{"formula": "reaction NiCp(NO)* → Ni(NO)* + (Cp)* on Ni/Si-terminated NiSi(111) precovered with 2.6 N(CH3)2 per nm²", "case": "in-plane cell area 1.16 nm²", "xc": "optB88-vdW//rev-vdW-DF2", "remark": "the same calculation in rev-vdW-DF2 missed its lab check on clean surfaces' barriers; the layer rearranges into a higher form than its reference, and a lower one may exist; an adsorbed state may be short-lived; the path may rise further; only an estimate, as no saddle converged", "intrinsic activation energy of the surface step, from the adsorbed reactant [eV]": 1.54}
{"formula": "HfO2", "sg": "Pca21", "case": "La on Hf's site next to Y on Hf's site, charge -1, spin 1/2, about C1 symmetry, nucleus: O with 1 O at 2.12 Å, 3 Hf at 2.18 to 2.23 Å and 1 Y at 2.40 Å, 2.12 Å from the atom with the most spin", "xc": "HSE", "remark": "this charge is never the stable one; the electron may be partly the host's own", "smallest-magnitude principal value of the ¹⁷O hyperfine tensor [MHz]": -6.82, "¹⁷O A-tensor eigenvalue of intermediate magnitude [MHz]": -7.11, "oxygen-17 hyperfine interaction tensor eigenvalue farthest from zero [MHz]": -184, "core spin-polarisation contribution to A_iso(¹⁷O) [MHz]": 50.3}
{"formula": "wurtzite AlN", "sg": "P6₃mc, No. 186", "case": "Sc_Al–Li_Al complex, charge +1, spin 3/2, about Cs symmetry, nucleus: Al with 4 N at 1.87 to 1.89 Å, 5.1 Å from the atom with the most spin, mean of 2 alike", "xc": "PBEsol on HSE06 geometries", "²⁷Al CQ [MHz]": 2.94, "integrated spin magnetization in the atom's Voronoi volume [electrons]": 0.000}
{"formula": "theta-Al₂O₃", "case": "Si_Al–Hf_Al complex, charge +1, spin 1/2, on the Al site with 4 O at a mean 1.77 Å and the Al site with 6 O at a mean 1.93 Å, about Cs symmetry, nucleus: Al with 6 O at 1.84 to 2.01 Å, 4.38 Å from the atom with the most spin", "xc": "PBEsol on HSE06 geometries", "remark": "this charge is never the stable one; the isotropic part lacks core polarization", "a_iso(²⁷Al) [MHz]": 46.9, "²⁷Al anisotropic hyperfine constant b (A∥ = a + 2b) [MHz]": 1.44}
{"formula": "gas-phase CH₃CH₂I oxidative addition to Rh(Me-amd)(CO) (product Rh(Me-amd)(C₂H₅)I(CO))", "case": "Me-amd: N,N'-dimethylacetamidinate", "xc": "transition-state theory with Eckart tunneling on r2SCAN-D4//ωB97X-D3(BJ)", "remark": "the same calculation in ωB97M-V missed its lab check on rates; overstated, as the saddle lies below the reactants; may be far slower at low pressure; backside and radical paths weren't searched", "log10 of the high-pressure-limit rate constant (cm³ molecule⁻¹ s⁻¹) at 100 °C": -9.6, "log10 of the high-pressure-limit rate constant (cm³ molecule⁻¹ s⁻¹) at 200 °C": -9.7, "log10 of the high-pressure-limit rate constant (cm³ molecule⁻¹ s⁻¹) at 300 °C": -10.4, "log10 of the high-pressure-limit rate constant (cm³ molecule⁻¹ s⁻¹) at 400 °C": -11.1}
{"formula": "TaAs", "sg": "I4₁md, No. 109", "case": "substrate-free layer, 4.1 nm thick, parallel to the (001) plane, 28-atomic-layer slab, asymmetrically terminated, topmost layer Ta, 300 K, J ∥ lower-σ in-plane <100> axis", "xc": "r²SCAN", "remark": "not checked against measurements; the relaxation wasn't fully converged; magnetic here, unlike the bulk, perhaps spuriously; its moments are unsure", "width-normalised ballistic conductance for a chemical potential shift of -0.2 eV [G₀/nm]": 12.9, "width-normalised ballistic conductance for a chemical potential shift of -0.1 eV [G₀/nm]": 10.3, "width-normalised ballistic conductance for a chemical potential shift of +0.1 eV [G₀/nm]": 6.22, "width-normalised ballistic conductance for a chemical potential shift of +0.2 eV [G₀/nm]": 6.63}
{"formula": "an O vacancy holding one H in amorphous In-Ga-Sn-Zn oxide (In:Ga:Sn:Zn = 2:1:1:2)", "case": "Fermi level at the conduction band minimum, against ½O2 and ½H2", "xc": "DD-PBE0", "remark": "a learned potential made the glass; not checked against measurements", "standard deviation of the site-dependent formation energy for the charge state q = +1 [eV]": 0.49}
{"formula": "amorphous InGaZnO₄ surface with OH at an areal density of 6.9 nm⁻²", "case": "C atom (in C4H12HfN2; bonded to 3 H and N; one of 4 alike) of the adsorbed product of the step O-H* + O-Hf(NMe2)3* → (O)2Hf(NMe2)2* + HNMe2 (earlier: Hf(NMe2)4 binds at O-H and loses NMe2 as HNMe2), adsorbed at an areal density of 0.86/nm²", "xc": "r2SCAN on r2SCAN+rVV10 geometries", "remark": "one small patch, and a learned potential made the glass; the surface is metastable, as it has a lower form; the product may have lower forms", "Bader charge on C in the ground state [e]": 0.31, "final-state Bader charge of C, including the core-hole charge [e]": -0.75, "Bader electrons gained by the adsorbate upon core-hole creation (overestimates the charge transfer)": 0.16, "difference between the highest and lowest initial-state C 1s shifts of like atoms [eV]": 0.27}